Computed values

Task: estimate the PBE0-D3(BJ)/SMD//B3LYP-D4 result for the breaking of the Si–N bond of Si(NH2)2-NH by a water molecule with the aid of H3PO4 in aqueous medium (silicon nitride modeled as the ring cluster Si(NH2)2NH(SiH2NH)3) (3 further explicit waters, etchant at 1 mol/L, associative path) (remark: this method missed its lab check).
Answer: ΔG_TS7 relative to the separated reactants, H-transfer step, 25 °C -27.1 kJ mol⁻¹, G(Int7, adduct) − G(separated reactants) at 25 °C -28.5 kJ mol⁻¹, Gibbs energy of the eighth transition state relative to the separated reactants (Si-N breaks, 25 °C) -10.5 kJ/mol and relative Gibbs energy of the post-reaction complex (25 °C, separated reactants as zero) -85.1 kJ mol⁻¹